With r2SCAN+rVV10, we obtain for the reaction P-O + H2 → P-H + H-O of one molecule with one P-O bond in Si28B6P4O75 glass (a borophosphosilicate with Si, B and P in the atomic proportions 14:3:2) (one typical site, bond length 1.57 Å, attacked P bound to 4 O, leaving O bound to 1 P and 1 Si with a bond angle of 128°, in the transition state) (remark: the glass is a bond-switching model; the highest of 2 saddles; the H passes by way of another atom; a higher saddle may lie on the way) a net atomic charge on the attacked P (Bader) of 3.66 e, a leaving O Bader charge of -1.59 e, a Bader charge of the molecule's attacking hydrogen of -0.43 e and a transferred-H Bader charge of 0.46 e.
Calculations on the reaction P-O + HCl → P-Cl + H-O of one molecule with one P-O bond in phosphosilicate glass (PSG) with P:Si = 1:8 (Si32P4O74 model) (after reaction at one typical site with bond length 1.57 Å, attacked P bound to 4 O, leaving O bound to 1 P and 1 Si with a bond angle of 122°) with r2SCAN+rVV10 (remark: the glass is a bond-switching model; other bonds change too) yield a net atomic charge on the attacked P (Bader) of 3.60 e, a leaving O Bader charge of -1.42 e, an AIM charge on the chlorine atom from the reactant molecule of -0.60 e and a transferred-H Bader charge of 0.63 e.